Calculated properties

Task: estimate the PET-OMat-S (machine-learned potential) result for $\mathrm{Vac_{Ag}}^{0}$ (site 1 of 5) in GaZn$_3$Ag$_{12}$ [P4/mmm, no. 123] (relative to the pure elements, supercell of 32 atoms).
Answer: defect formation enthalpy ΔH$_f$ 0.6 eV

Q: What does r²SCAN give for the Al$_2$TeSe$_4$ (101) surface [I4/m, no. 87] (9.7 Å thick film)?
A: The ionisation energy is 5.9 eV.

Q: What does r²SCAN give for $\mathrm{Ga_{Al}}$ in AlCo$_4$Fe$_3$ [P4/mmm, no. 123] (1/4 substitution)?
A: The unit-cell edge length a is 4.013 Å, the c-axis length is 5.683 Å, the average distance from the dopant site to its 8 nearest neighbors is 2.482 Å and the relative change in volume per atom is 0.065 %.

Task: estimate the HSE06 result for $\mathrm{Se_{Te}}$ in Bi$_3$Pt$_2$Te [P$\bar{3}$, no. 147] (1/6 substitution).
Answer: D(E) averaged from about 0.4 eV below to about 0.4 eV above E$_F$ 0.368 states/eV per atom